With DFT-r2SCAN, we obtain for CaLaIrGe$_{2}$ [No. 12] a states at the Fermi level of 0.48 per eV per atom.
With DFT-r2SCAN, we obtain for Y$_{3}$PdO [No. 63] a volume of 21 Å³/atom.